First-principles data

Ba₂Pd₆Si (R-3m, No. 166), (10-11) facet; RPBE (remark: on (10−11), next to Ba and Pd); RPBE energy barrier for dissociative chemisorption of CO₂(g) 0.42 eV; ΔE‡(CO₂* dissociation, RPBE) 0.85 eV; CO₂ dissociation TS energy (RPBE) 0.42 eV
Li2Pd2In (R-3m), (0001) surface; RPBE (remark: on (0001), next to Li and Pd); RPBE energy barrier for dissociative chemisorption of CO₂(g) 0.42 eV; ΔE‡(CO₂* dissociation, RPBE) 1.30 eV; CO₂ dissociation TS energy (RPBE) 0.42 eV
Ni₂Zn₃Ge (Fd-3m, No. 227), (100) facet; RPBE (remark: on the Ni2Zn side of (100), C next to Ni, O to Ni and Zn); RPBE energy barrier for dissociative chemisorption of CO₂(g) 1.05 eV; CO₂ dissociation TS energy (RPBE) 1.05 eV; final-state energy E_FS for CO₂ dissociation (adjacent fragments, RPBE) 0.39 eV
Ba₂Pd₃PtTl₂In₂ (C2, No. 5), (10-1) facet; RPBE (remark: on (10−1), C next to Pt, O to Ba and In); RPBE energy barrier for dissociative chemisorption of CO₂(g) 0.66 eV; ΔE‡(CO₂* dissociation, RPBE) 1.23 eV; CO₂ dissociation TS energy (RPBE) 0.66 eV
BaRhPdInPb (P4/nmm, No. 129), (112) facet; RPBE (remark: on (112), with the saddle 0.24 eV below the gas); RPBE energy barrier for dissociative chemisorption of CO₂(g) 0.00 eV
Ac₂Pd₆Si (R-3m, No. 166), (10-11) facet; RPBE (remark: on (10−11), C next to Pd, O to Ac and Pd); RPBE energy barrier for dissociative chemisorption of CO₂(g) 0.65 eV; ΔE‡(CO₂* dissociation, RPBE) 1.13 eV; CO₂ dissociation TS energy (RPBE) 0.65 eV; final-state energy E_FS for CO₂ dissociation (adjacent fragments, RPBE) 0.19 eV
Pd₇PtIn₂Al₂ (Pmm2, No. 25), (001) facet; RPBE (remark: on the PdIn side of (001), C next to Pd, O to In and Pd); RPBE energy barrier for dissociative chemisorption of CO₂(g) 1.97 eV; final-state energy E_FS for CO₂ dissociation (adjacent fragments, RPBE) 1.65 eV; CO₂ dissociation TS energy (RPBE) 1.97 eV
Eu₂Pd₆Si (R-3m, No. 166), (10-11) facet; RPBE (remark: on (10−11), C next to Pd, O to Eu and Pd); RPBE energy barrier for dissociative chemisorption of CO₂(g) 0.78 eV; ΔE‡(CO₂* dissociation, RPBE) 1.28 eV; CO₂ dissociation TS energy (RPBE) 0.78 eV
Na₂PdPtIn (P2/m, No. 10), (001) facet; RPBE (remark: on (001), C next to Na and Pt, O to In and Na); RPBE energy barrier for dissociative chemisorption of CO₂(g) 0.63 eV; ΔE‡(CO₂* dissociation, RPBE) 1.65 eV; CO₂ dissociation TS energy (RPBE) 0.63 eV
V3Ni10Ga (C2/m), (001) surface; RPBE (remark: on (001), C next to Ni, O to Ga and Ni); RPBE energy barrier for dissociative chemisorption of CO₂(g) 1.21 eV; CO₂ dissociation TS energy (RPBE) 1.21 eV; final-state energy E_FS for CO₂ dissociation (adjacent fragments, RPBE) 0.51 eV